According to LDA (VWN), the (111) face of cubic TiAg3 [Pm-3m] (4.7 Å film) has a density of states within about 0.2 eV of the Fermi level of 1.292 states/eV per atom, a spin polarisation near the Fermi level of 55.32 % and a largest spin moment on one atom of 0.891 μB.

At the RPBE level, the (010) face of orthorhombic Ta2WMoSi8 [Cmm2] (12.0 Å film) shows a density of states within about 0.2 eV of the Fermi level of 0.458 states/eV per atom.

According to BLYP, the (110) face of tetragonal MoGeSi [I4mm] (9.2 Å film) has a density of states within about 0.2 eV of the Fermi level of 0.555 states/eV per atom.

At the DFT-PBEsol level, the (100) face of tetragonal LaOs2Si2 [I4/mmm] (4.2 Å film) shows a density of states within about 0.2 eV of the Fermi level of 1.065 states/eV per atom.

At the DFT-PBE level, the (001) face of r-TiAl2 (18.2 Å film) shows a density of states within about 0.2 eV of the Fermi level of 0.460 states/eV per atom.

According to PBE+rVV10L, the (001) surface of Pt [Fm-3m] (9.9 Å film) has a density of states within about 0.2 eV of the Fermi level of 1.843 states/eV per atom.

According to DFT-PBEsol, a (101)-oriented film of PdZn (about 9 Å thick) has a density of states within about 0.2 eV of the Fermi level of 0.327 states/eV per atom.

At the BLYP level, hexagonal molybdenum mononitride [P63/mmc] shows a density of states within about 0.2 eV of the Fermi level of 0.383 states/eV per atom.

At the revPBE level, the (100) face of tetragonal PdAu [P4/nmm] (7.2 Å film) shows a density of states within about 0.2 eV of the Fermi level of 0.960 states/eV per atom.

At the MS2 level, a (111)-oriented film of cobalt (about 8 Å thick) shows a density of states within about 0.2 eV of the Fermi level of 0.846 states/eV per atom, a spin polarisation near the Fermi level of -62.97 % and a largest spin moment on one atom of 1.858 μB.

According to DFT-PBE, tetragonal ZrNb2CN2 [I4/mmm] has a density of states within about 0.2 eV of the Fermi level of 0.396 states/eV per atom.

At the DFT-PBE level, Ta2W [Fmmm] shows a density of states within about 0.2 eV of the Fermi level of 0.912 states/eV per atom and a mean Fermi velocity of 5.669 10⁵ m/s.

At the DFT-PBE level, a (10-10)-oriented film of LiAg (about 8 Å thick) shows a density of states within about 0.2 eV of the Fermi level of 0.316 states/eV per atom.

According to DFT-PBEsol, the (001) face of rutile tungsten dioxide [P42/mnm] (6.7 Å film) (remark: doubtful) has a density of states within about 0.2 eV of the Fermi level of 0.151 states/eV per atom.

According to DFT-PBE, the (11-20) face of hexagonal titanium [P6/mmm] (6.9 Å film) has a density of states within about 0.2 eV of the Fermi level of 2.015 states/eV per atom.

According to DFT-PBEsol, the (010) surface of W2Mo [Fmmm] (11.1 Å film) has a density of states within about 0.2 eV of the Fermi level of 0.713 states/eV per atom.

At the revPBE level, the (100) face of orthorhombic HfTiN [Cmmm] (10.4 Å film) shows a density of states within about 0.2 eV of the Fermi level of 0.647 states/eV per atom.

According to DFT-PBEsol, the (11-20) face of trigonal Ba2SrSi6 [P-3m1] (6.0 Å film) (remark: doubtful) has a density of states within about 0.2 eV of the Fermi level of 0.531 states/eV per atom.

At the vdW-DF2 level, a (10-10)-oriented film of AuZnGa (about 12 Å thick (on the ordered crystal's own axes), with Hg for the outermost Au) shows a density of states within about 0.2 eV of the Fermi level of 0.338 states/eV per atom.

According to WC, hcp Ni [P63/mmc] has a density of states within about 0.2 eV of the Fermi level of 2.049 states/eV per atom, a mean Fermi velocity of 2.103 10⁵ m/s, a spin polarisation near the Fermi level of -83.15 % and a largest spin moment on one atom of 0.657 μB. Measurements on Ni (fcc, Fm-3m) find an ordered moment of 0.6 μB (for Ni, 0 K, neutron diffraction).

At the r²SCAN+rVV10 level, the (010) face of monoclinic NbWGe2Si2 [Cm] (4.9 Å film) shows a density of states within about 0.2 eV of the Fermi level of 0.486 states/eV per atom.

At the MS2 level, trigonal PbGeCTe [P3m1] shows a density of states within about 0.2 eV of the Fermi level of 0.235 states/eV per atom and a mean Fermi velocity of 12.56 10⁵ m/s.

At the DFT (LDA) level, a nanosheet of monoclinic InGaNSb [Cm] (2 layers) shows a density of states within about 0.2 eV of the Fermi level of 0.258 states/eV per atom.

According to PBE+D3(BJ), a nanosheet of monoclinic TaSnS4 [P2/m] (1 layer) has a density of states within about 0.2 eV of the Fermi level of 0.409 states/eV per atom.

According to DFT-PBEsol, Al [Fm-3m] has a density of states within about 0.2 eV of the Fermi level of 0.392 states/eV per atom and a mean Fermi velocity of 14.90 10⁵ m/s.

According to DFT-r2SCAN, the (100) face of orthorhombic TiIrSi2 [Pmn21] (5.9 Å film) has a density of states within about 0.2 eV of the Fermi level of 0.574 states/eV per atom.

According to DFT-PBE, D022 NbPd3 [I4/mmm] has a density of states within about 0.2 eV of the Fermi level of 0.468 states/eV per atom and a mean Fermi velocity of 4.589 10⁵ m/s.

At the DFT (LDA) level, the (010) surface of Ni2PI [Cm] (7.4 Å film) shows a density of states within about 0.2 eV of the Fermi level of 0.550 states/eV per atom.

At the DFT-PBEsol level, the (100) face of tetragonal NbGa3 [I4/mmm] (5.7 Å film) shows a density of states within about 0.2 eV of the Fermi level of 0.721 states/eV per atom.

At the DFT-PBE level, the (11-20) surface of PdInSn [P3m1] (8.6 Å film) (remark: doubtful) shows a density of states within about 0.2 eV of the Fermi level of 0.479 states/eV per atom.

According to DFT-r2SCAN, the (10-10) face of trigonal YSc2N3 [P-3m1] (11.3 Å film) has a density of states within about 0.2 eV of the Fermi level of 0.313 states/eV per atom.

At the DFT (LDA) level, orthorhombic TiMo [Cmmm] shows a density of states within about 0.2 eV of the Fermi level of 1.087 states/eV per atom and a mean Fermi velocity of 4.847 10⁵ m/s.